DFT results

We ran DFT-PBEsol on Tl<sub>4</sub>InP<sub>3</sub>S<sub>3</sub> (space group Pmm2, orthorhombic) and found that its shear modulus (Hill average) is 10.44 GPa, its Young's modulus (Hill average) is 28.07 GPa, its highest zone-centre vibration of the computed cell is 325.9 cm⁻¹, its energy of mixing from In5P3S3 and Tl5P3S3 in the Pmm2 structure is 10.88 meV/atom, its Poisson's ratio (Hill average) is 0.344 and its longitudinal speed of sound in a polycrystal is 2.674 km/s.
When Li<sub>2</sub>AlBS<sub>4</sub> (space group I-4, tetragonal) is calculated with MACE-MPA-0+D3(BJ) (machine-learned potential), the shear modulus (Hill average) is 27.88 GPa, the Young's modulus (Hill average) is 73.25 GPa, the elastic constant C11 is 102.2 GPa, the elastic constant C12 is 36.19 GPa, the elastic constant C13 is 58.51 GPa and the elastic constant C33 is 77.95 GPa.
We ran MACE-MPA-0+D3(BJ) (machine-learned potential) on Sr<sub>2</sub>TeBr<sub>2</sub> (space group R-3m, rhombohedral) and found that its shear modulus (Hill average) is 6.86 GPa, its Young's modulus (Hill average) is 17.65 GPa, its elastic constant C11 is 37.33 GPa, its elastic constant C12 is 11.61 GPa, its elastic constant C13 is 8.80 GPa and its elastic constant C33 is 11.77 GPa.
When lanthanum hafnate (space group C2/m, monoclinic) is calculated with MACE-MPA-0 (machine-learned potential), the shear modulus (Hill average) is 25.70 GPa, the Young's modulus (Hill average) is 70.72 GPa, the highest zone-centre vibration of the computed cell is 706.9 cm⁻¹, the Poisson's ratio (Hill average) is 0.376, the longitudinal speed of sound in a polycrystal is 4.585 km/s and the transverse speed of sound in a polycrystal is 2.046 km/s.
When rubidium chloride (space group P6<sub>3</sub>/mmc, hexagonal) is calculated with DFT (r2SCAN), the shear modulus (Hill average) is 7.79 GPa, the Young's modulus (Hill average) is 20.20 GPa, the energy relative to the rocksalt structure is 23.91 meV/atom, the Poisson's ratio (Hill average) is 0.296 and the longitudinal speed of sound in a polycrystal is 3.103 km/s. When RbCl (cubic, Fm-3m) is measured, the shear modulus is 7.5 GPa (polycrystal, 293 K) and the Young's modulus is 21 GPa (polycrystal, 293 K). When RbCl (rock salt, Fm-3m) is measured, the Poisson's ratio is 0.295 (298 K, Hill average of single-crystal elastic constants, ultrasonic pulse) and the longitudinal speed of sound is 3.056 km/s (295 K, Hill average from single-crystal stiffnesses, ultrasonic pulse).
We ran DFT-PBEsol on InGa4AlSb6 (space group P3m1) and found that its shear modulus (Hill average) is 26.71 GPa, its Young's modulus (Hill average) is 67.74 GPa, its elastic constant C11 is 87.43 GPa, its elastic constant C12 is 33.72 GPa, its elastic constant C13 is 23.23 GPa and its elastic constant C33 is 102.7 GPa.
When AuTi3N (space group Pm-3m) is calculated with PET-OMat-S (machine-learned potential), the shear modulus (Hill average) is 78.56 GPa, the Young's modulus (Hill average) is 205.4 GPa, the elastic constant C11 is 303.1 GPa, the elastic constant C12 is 114.9 GPa, the elastic constant C44 is 69.60 GPa and the Poisson's ratio (Hill average) is 0.307.
We ran SevenNet-0 (machine-learned potential) on CoNi2Pt3Cu6 (space group C2/m) and found that its shear modulus (Hill average) is 45.64 GPa, its Young's modulus (Hill average) is 126.9 GPa, its highest zone-centre vibration of the computed cell is 269.4 cm⁻¹, its energy of mixing from CoPtCu2 and NiPtCu2 in the R-3m structure is 7.423 meV/atom, its Poisson's ratio (Hill average) is 0.390 and its longitudinal speed of sound in a polycrystal is 4.541 km/s.
When Li<sub>2</sub>SnGeSe<sub>2</sub>S<sub>2</sub> (space group Cm, monoclinic) is calculated with SevenNet-l3i5 (machine-learned potential), the shear modulus (Hill average) is 11.01 GPa, the Young's modulus (Hill average) is 28.00 GPa, the highest zone-centre vibration of the computed cell is 336.9 cm⁻¹, the Poisson's ratio (Hill average) is 0.271, the longitudinal speed of sound in a polycrystal is 3.082 km/s and the transverse speed of sound in a polycrystal is 1.726 km/s.
We ran DFT-PBEsol on CuInSnS4 (space group I-4) and found that its shear modulus (Hill average) is 19.13 GPa, its Young's modulus (Hill average) is 48.52 GPa, its elastic constant C11 is 48.21 GPa, its elastic constant C12 is 24.22 GPa and its elastic constant C13 is 28.90 GPa.
When ZrTa<sub>3</sub>Nb<sub>4</sub> (space group P4/mmm, tetragonal) is calculated with PET-OMat-S (machine-learned potential), the shear modulus (Hill average) is 16.31 GPa, the Young's modulus (Hill average) is 47.28 GPa, the elastic constant C11 is 179.2 GPa, the elastic constant C12 is 155.3 GPa, the elastic constant C13 is 136.6 GPa and the elastic constant C33 is 188.8 GPa.
When ZrNb<sub>2</sub>Al<sub>2</sub> (space group P4/mbm, tetragonal) is calculated with MACE-MPA-0 (machine-learned potential), the shear modulus (Hill average) is 74.37 GPa, the Young's modulus (Hill average) is 194.0 GPa, the elastic constant C11 is 265.8 GPa, the elastic constant C12 is 96.90 GPa, the elastic constant C13 is 140.0 GPa and the elastic constant C33 is 202.6 GPa.
We ran GFN1-xTB (tight binding) on Ge<sub>7</sub>Si<sub>3</sub> (space group R3m, rhombohedral) and found that its shear modulus (Hill average) is 37.19 GPa, its Young's modulus (Hill average) is 95.42 GPa, its elastic constant C11 is 127.9 GPa, its elastic constant C12 is 49.07 GPa and its elastic constant C13 is 43.23 GPa.
When Sn<sub>2</sub>Si<sub>2</sub>CGe<sub>3</sub> (space group Amm2, orthorhombic) is calculated with DFT-PBEsol, the shear modulus (Hill average) is 40.59 GPa, the Young's modulus (Hill average) is 102.9 GPa, the highest zone-centre vibration of the computed cell is 531.5 cm⁻¹, the Poisson's ratio (Hill average) is 0.268, the Vickers hardness (empirical estimate) is 6.129 GPa and the longitudinal speed of sound in a polycrystal is 5.052 km/s.
When yttrium orthoaluminate (space group P6<sub>3</sub>cm, hexagonal) is calculated with DFT-PBEsol, the shear modulus (Hill average) is 89.43 GPa, the Young's modulus (Hill average) is 229.5 GPa, the elastic constant C11 is 246.2 GPa, the elastic constant C12 is 110.4 GPa, the elastic constant C13 is 142.3 GPa and the elastic constant C33 is 341.7 GPa.
When HgCd3STe3 (space group P3m1) is calculated with DFT-PBEsol, the shear modulus (Hill average) is 13.62 GPa, the Young's modulus (Hill average) is 37.04 GPa, the elastic constant C11 is 62.54 GPa, the elastic constant C12 is 36.83 GPa, the elastic constant C13 is 31.24 GPa and the elastic constant C33 is 73.65 GPa.
When Ga<sub>5</sub>PAs<sub>2</sub>Sb<sub>2</sub> (space group R3m, rhombohedral) is calculated with PET-MAD-S 1.6 (machine-learned potential), the shear modulus (Hill average) is 36.84 GPa, the Young's modulus (Hill average) is 91.59 GPa, the elastic constant C11 is 111.9 GPa, the elastic constant C12 is 34.15 GPa, the elastic constant C13 is 28.81 GPa and the elastic constant C33 is 127.5 GPa.
We ran DFT-PBEsol on Y3TiRu4 (space group P4/mmm) and found that its shear modulus (Hill average) is 53.77 GPa, its Young's modulus (Hill average) is 143.4 GPa, its elastic constant C11 is 252.4 GPa, its elastic constant C12 is 88.70 GPa, its elastic constant C13 is 92.08 GPa and its elastic constant C33 is 240.3 GPa.
We ran PET-MAD-S 1.6+D3(BJ) (machine-learned potential) on CsRbLi4AsP (space group Pmm2) and found that its shear modulus (Hill average) is 14.97 GPa, its Young's modulus (Hill average) is 36.44 GPa, its highest zone-centre vibration of the computed cell is 479.2 cm⁻¹, its energy of mixing from CsRbLi4As2 and CsRbLi4P2 in the Pmm2 structure is 1.669 meV/atom, its Poisson's ratio (Hill average) is 0.217 and its longitudinal speed of sound in a polycrystal is 3.713 km/s.
We ran DFT-PBEsol on tetragonal barium molybdate and found that its shear modulus (Hill average) is 25.12 GPa, its Young's modulus (Hill average) is 66.58 GPa, its elastic constant C11 is 97.52 GPa, its elastic constant C12 is 57.70 GPa, its elastic constant C13 is 45.45 GPa and its elastic constant C33 is 84.12 GPa.
We ran PET-OMat-S (machine-learned potential) on CaAlLaGa (space group F-43m, cubic) and found that its shear modulus (Hill average) is 24.96 GPa, its Young's modulus (Hill average) is 62.56 GPa, its elastic constant C11 is 57.85 GPa, its elastic constant C12 is 34.41 GPa, its elastic constant C44 is 41.18 GPa and its Poisson's ratio (Hill average) is 0.253.
When La2Sc2Ge2N (space group I4/mmm) is calculated with PET-MAD-S 1.6 (machine-learned potential), the shear modulus (Hill average) is 41.75 GPa, the Young's modulus (Hill average) is 102.6 GPa, the elastic constant C11 is 141.2 GPa, the elastic constant C12 is 49.64 GPa, the elastic constant C13 is 29.16 GPa and the elastic constant C33 is 89.75 GPa.
We ran PET-OMat-S (machine-learned potential) on Ge3Sn3C2 (space group Cm) and found that its shear modulus (Hill average) is 35.25 GPa, its Young's modulus (Hill average) is 90.88 GPa, its Poisson's ratio (Hill average) is 0.289, its Vickers hardness (empirical estimate) is 5.323 GPa, its longitudinal speed of sound in a polycrystal is 4.474 km/s and its transverse speed of sound in a polycrystal is 2.437 km/s.
When Cs<sub>2</sub>CoClF<sub>5</sub> (space group I4mm, tetragonal) is calculated with DFT-PBEsol (remark: doubtful), the shear modulus (Hill average) is 6.93 GPa, the Young's modulus (Hill average) is 17.92 GPa, the highest zone-centre vibration of the computed cell is 601.8 cm⁻¹, the Poisson's ratio (Hill average) is 0.293, the longitudinal speed of sound in a polycrystal is 2.418 km/s and the transverse speed of sound in a polycrystal is 1.308 km/s.
We ran PET-OMAD-S (machine-learned potential) on AgCu<sub>2</sub>Pt (space group P-6m2, hexagonal) and found that its shear modulus (Hill average) is 55.38 GPa, its Young's modulus (Hill average) is 149.2 GPa, its elastic constant C11 is 260.5 GPa, its elastic constant C12 is 141.3 GPa, its elastic constant C13 is 99.93 GPa and its elastic constant C33 is 262.7 GPa.
When Pd<sub>2</sub>PtAu (space group P4/mmm, tetragonal) is calculated with EAM (force field), the shear modulus (Hill average) is 47.96 GPa, the Young's modulus (Hill average) is 133.5 GPa, the elastic constant C11 is 308.3 GPa, the elastic constant C12 is 149.5 GPa, the elastic constant C13 is 180.4 GPa and the elastic constant C33 is 225.6 GPa.
We ran EAM (force field) on Pt<sub>4</sub>AuCu (space group P4/mmm, tetragonal) and found that its shear modulus (Hill average) is 47.94 GPa, its Young's modulus (Hill average) is 133.8 GPa, its elastic constant C11 is 336.1 GPa, its elastic constant C12 is 177.5 GPa, its elastic constant C13 is 191.5 GPa and its elastic constant C33 is 205.8 GPa.
When LaAl<sub>2</sub>In<sub>3</sub>Te<sub>6</sub> (space group Cm, monoclinic) is calculated with PET-OMat-S (machine-learned potential), the shear modulus (Hill average) is 12.14 GPa, the Young's modulus (Hill average) is 31.85 GPa, the highest zone-centre vibration of the computed cell is 237.8 cm⁻¹, the energy of mixing from LaInTe2 and AlInTe2 in the R3m structure is 45.20 meV/atom, the Poisson's ratio (Hill average) is 0.312 and the longitudinal speed of sound in a polycrystal is 2.817 km/s.
We ran DFT (LDA) on Ag3ScCl6 (space group R-3) and found that its shear modulus (Hill average) is 11.32 GPa, its Young's modulus (Hill average) is 31.56 GPa, its elastic constant C11 is 67.94 GPa, its elastic constant C12 is 45.03 GPa, its elastic constant C13 is 41.42 GPa and its elastic constant C33 is 58.87 GPa.
When TaVMoP<sub>3</sub> (space group Cm, monoclinic) is calculated with PET-MAD-S 1.6 (machine-learned potential), the shear modulus (Hill average) is 125.3 GPa, the Young's modulus (Hill average) is 306.8 GPa, the Poisson's ratio (Hill average) is 0.224, the longitudinal speed of sound in a polycrystal is 6.623 km/s, the transverse speed of sound in a polycrystal is 3.949 km/s and the elastic Debye temperature is 533.8 K.
When Na<sub>2</sub>TlBiI<sub>3</sub>Br<sub>3</sub> (space group P1, triclinic) is calculated with PET-OMat-S (machine-learned potential), the shear modulus (Hill average) is 3.04 GPa, the Young's modulus (Hill average) is 8.35 GPa, the highest zone-centre vibration of the computed cell is 140.9 cm⁻¹, the energy of mixing from Na2TlBiI6 and Na2TlBiBr6 in the R3 structure is 10.18 meV/atom, the Poisson's ratio (Hill average) is 0.375 and the longitudinal speed of sound in a polycrystal is 1.837 km/s.
We ran MACE-MPA-0 (machine-learned potential) on CsCu4P3 (space group R-3m) and found that its shear modulus (Hill average) is 25.51 GPa, its Young's modulus (Hill average) is 66.28 GPa, its elastic constant C11 is 95.47 GPa, its elastic constant C12 is 42.16 GPa, its elastic constant C13 is 28.15 GPa and its elastic constant C33 is 107.0 GPa.